- C-type Y2O3, V_O-Hf_Y pair, most stable geometry for each charge state: DD-r²SCAN (remark: the supercell may bias an open shell's anisotropy; not checked against measurements) lowest (most negative or least positive) strain derivative of the formation energy among defect orientations, (001) biaxial tension, q = 0 41 meV/%, biaxial strain coefficient of the defect formation energy ((001) plane, tensile positive), highest value over all orientations, charge state 0 52 meV/%, rate of change of the formation energy with uniaxial-stress tensile strain along [110], q = 0, lowest value over orientations -7 meV/%, strain derivative of the defect formation energy for uniaxial stress along [110] (tensile strain positive), charge state 0, maximum over defect orientations 46 meV/%
- α-quartz SiO2 (P3221), S on O's site next to Sn on Si's site, in its lowest form at each charge: DD-r²SCAN (remark: the supercell may bias an open shell's anisotropy; not checked against measurements) dE_f/dε_∥ ((001) biaxial strain, tension positive, charge state -1, E_F = E_VBM) -205 meV/%, strain derivative of the defect formation energy for uniaxial stress along [100] (tensile strain positive), charge state -1, E_F at the VBM, minimum over defect orientations -119 meV/%, formation energy change per unit tensile strain under [100] uniaxial stress, highest value over orientations, q = -1, E_F at the valence band maximum -39 meV/%
- hafnon (HfSiO4), H_i-La_Hf pair, most stable geometry for each charge state: DD-r²SCAN (remark: the supercell may bias an open shell's anisotropy; not checked against measurements) dE_f/dε_∥ ((001) biaxial strain, tension positive, charge state +2, E_F = E_VBM) -309 meV/%, strain derivative of the defect formation energy for uniaxial stress along [100] (tensile strain positive), charge state +2, E_F at the VBM, minimum over defect orientations -163 meV/%, formation energy change per unit tensile strain under [100] uniaxial stress, highest value over orientations, q = +2, E_F at the valence band maximum -130 meV/%
- α-Al2O3, Mg_Al-Ge_Al pair, most stable geometry for each charge state: DD-r²SCAN (remark: the supercell may bias an open shell's anisotropy; not checked against measurements) dE_f/dε_∥ ((001) biaxial strain, tension positive, charge state +1, E_F = E_VBM) -93 meV/%, strain derivative of the defect formation energy for uniaxial stress along [100] (tensile strain positive), charge state +1, E_F at the VBM, minimum over defect orientations -58 meV/%, formation energy change per unit tensile strain under [100] uniaxial stress, highest value over orientations, q = +1, E_F at the valence band maximum 2 meV/%